We ran r²SCAN on Zr2RhCo in R-3m and found that its V/N is 17.2 Å³ per atom.